## SiO2(101) (α-cristobalite, 4.9 single silanols/nm²), band of the skeletal bend at CH bonded to two C and Hf (mixed with the bend of CH bonded to two C and Hf; skeletal bend at Hf bonded to 11 C and O; the higher in wavenumber of 2 such; 4 modes per cell) at the reacting site after the step O-H* + HfCp2Me2 → O-Hf(C5H5)2Me* + CH4, simulation cell of 1.6 nm²
PBEsol results
remark: not checked against measurements; the product may have lower forms; rough, from few k-points
in-plane infrared intensity I_x + I_y per cell: 1.4 km/mol

## amorphous In-Zn oxide (In:Zn = 1:1), O atom (bonded to 1 In and 3 Zn; 2.84 Å from the defect) at interstitial H (charge -1; as a hydroxyl; nearest metals Zn at 2.5 Å, Zn at 2.6 Å, Zn at 2.7 Å, In at 2.9 Å and Zn at 3.2 Å)
r2SCAN results
remark: such values missed their lab check; a learned potential made the glass; it may ionize in a larger cell; metals trap two of the electrons, and in HSE06 such forms are almost never as stable as charge +1; the sign means little, as η is near 1
¹⁷O C_Q: 2.85 MHz
EFG tensor asymmetry: 0.92

## CH3CH2CHC* → CH3CHCHC* + H* on Ir(100)
r2SCAN+rVV10//rev-vdW-DF2 results
remark: the same calculation in rev-vdW-DF2 missed its lab check
energy barrier for the surface reaction from the adsorbed initial state: 0.53 eV

## wurtzite ZnO(0001) film sandwiched between two Ta(110) electrodes under short-circuit boundary conditions, thickness 8 cation planes, bcc Ta lattice-matched to the film, single-domain
RPBE on r2SCAN+rVV10 geometries results
remark: the same calculation in HSE06 missed its lab check; an electrode reconstructed; an interface reacted; a band edge is near the Fermi level in r2SCAN+rVV10, so carriers may spill into the film
n-type Schottky barrier with polarisation pointing away from the interface: -0.98 eV
φ_Bn at the interface where P points from the film into the electrode: -0.42 eV
hole Schottky barrier height with polarization pointing away from the interface: 1.88 eV
Schottky barrier for holes Φ_Bp (P toward the contact): 1.33 eV

## reaction 5 ZrSi2(s) + Zr(N(CH3)2)4(g) → 2 ZrSi(s) + 8 SiC(s) + 4 ZrN(s) + 12 H2(g)
r2SCAN+rVV10//rev-vdW-DF2 results
remark: this method missed its lab check, putting depositions too far uphill
reaction energy (electronic): -8.51 eV
reaction free energy at 200 °C with each gas at 1 bar: -16.27 eV
reaction free energy at 300 °C with each gas at 1 bar: -17.33 eV
reaction free energy at 400 °C with each gas at 1 bar: -18.43 eV

## AlN(0001) with 75% NH2 and 25% NH3 on the top-layer Al sites, C atom (bonded to 2 H, C and Al; one of 3 alike) of intact adsorbed AlEt3, 1.00 nm⁻² coverage
r2SCAN+rVV10 results
remark: the slab has an unscreened polarization field
C-H bond distance: 1.10 Å
carbon–carbon bond length: 1.53 Å
C-Al bond distance: 2.00 Å
z coordinate relative to the highest non-hydrogen atom of the slab without adsorbate: 2.9 Å

## otherwise H-covered Si(001)-2×1, band of the symmetric Ge-H stretch of GeH3 bonded to Ge (one mode per cell) at the reacting site after the step Ge2H6(g) → GeH3* + GeH3* (at the two atoms of one dimer (bare Si and bare Ge)), 2.4 nm² cell
rev-vdW-DF2 results
remark: the product may have lower forms
harmonic frequency ω: 2040 cm-1

## rutile tin dioxide [P42/mnm], defect pair of Sb replacing Sn and a vacant Sn site, charge -2, spin 1/2, about C1 symmetry, nucleus: Sn with 6 O at 1.93 to 2.12 Å, 2.09 Å from the atom with the most spin
DD-PBE0 on HSE06 geometries results
remark: not fully relaxed
net spin within the atom's Voronoi cell: -0.005 electrons

## the reaction Cu(C2H5)* → Cu* + C2H5* on Al/Cu-terminated η2-CuAl(001) (axes b < c < a)
optB88-vdW//rev-vdW-DF2 results
remark: the same calculation in rev-vdW-DF2 missed its lab check
energy barrier for the surface reaction from the adsorbed initial state: 0.56 eV

## beta-Ga2O3 [C2/m], Li on Ga's site next to a vacancy of O, on the Ga site with 4 O neighbours at a mean 1.84 Å and the O site with 3 Ga neighbours at a mean 1.91 Å, net spin 2 μB at charge +2 and 1 μB at charge +1
DD-r2SCAN results
mass-weighted lattice relaxation ΔQ between the +2 and +1 charge states: 2.61 amu^½ Å
maximum atomic displacement between charge states +2 and +1: 0.19 Å

## clean W(110), surface W atom (bonded to H and 10 W; 0.1 Å below the adsorbate-free surface's top heavy atom) beside the adsorbed product of the step Ta(NMe2)5 → Ta(NMe2)4* + NMe2*, 0.88 nm⁻² coverage
PBEsol ΔSCF on r2SCAN+rVV10 geometries results
remark: its lab check passed, but had no case like this; the product may have lower forms
binding energy of the W 4f7/2 photoemission line (zero at the Fermi level, calibrated using one measured line): 31.06 eV
W 4f7/2 chemical shift referenced to the substrate's own W 4f7/2 line: -0.33 eV

## β-Si3N4(0001) with surface densities of 6.0 nm⁻² for NH2 and 6.0 nm⁻² for NH, band of the antisymmetric Si-N stretch of NH bonded to two Si (one mode per cell) at the reacting site before the step N-H* + Si(nPr)Cl3 → N-Si(nPr)Cl2* + HCl, simulation cell of 1.5 nm²
r2SCAN+rVV10 results
remark: such values missed their lab check in r2SCAN+rVV10; less sure, as it couples to atoms that were held
harmonic frequency ω: 948 cm-1

## gaseous SbBr2(NH2), name: amidodibromoantimony
G0W0@ωB97X-D3(BJ)//ωB97X-D3(BJ) results
remark: not checked against measurements
negative of the energy of occupied level 2 relative to vacuum, counted from the highest, degenerate levels grouped: 10.2 eV
negative of the energy of occupied level 3 relative to vacuum, counted from the highest, degenerate levels grouped: 10.4 eV
negative of the energy of occupied level 4 relative to vacuum, counted from the highest, degenerate levels grouped: 10.9 eV
negative of the energy of occupied level 5 relative to vacuum, counted from the highest, degenerate levels grouped: 11.2 eV
negative of the energy of occupied level 6 relative to vacuum, counted from the highest, degenerate levels grouped: 11.8 eV
negative of the energy of occupied level 7 relative to vacuum, counted from the highest, degenerate levels grouped: 12.7 eV

## the aqueous equilibrium [Fe(C2H8N2)(H2O)4]²⁺ + C2H8N2 ⇌ [Fe(C2H8N2)2(H2O)2]²⁺ + 2 H2O, ligand, in any protonation state: ethylenediamine
PBE0-D3(BJ)/SMD//B3LYP-D4 with no outer waters results
remark: the same calculation in ωB97M-V/SMD missed its lab check; the method's mean absolute error on like measurements is 10.0 log units
binding constant expressed as log10 K at 25 °C: 9.5

## a bilayer of GaSe-type GaInSe2 (Se-In-Ga-Se from the bottom) on SnSe2 midway between AbC AccA and AbC BaaB stacking, sites lettered from the bottom, anions in capitals, strained to a common lattice
rev-vdW-DF2 results
remark: not checked against measurements; sensitive to the choice of valence shells
energy relative to AbC AccA stacking: 21.92 meV per unit cell
spacing of the atomic planes bounding the van der Waals gap: 3.173 Å

## amorphous In-Ga-Zn oxide (In:Ga:Zn = 3:1:1), O atom (bonded to 4 In; 3.44 Å from the defect) at interstitial H (charge +1; as a hydroxyl; nearest metals In at 2.3 Å, In at 2.6 Å, In at 2.7 Å, In at 2.9 Å and In at 3.3 Å)
LAK on r2SCAN geometries results
remark: such values missed their lab check; a learned potential made the glass; includes a lasting rearrangement of the glass
¹⁷O C_Q: 2.00 MHz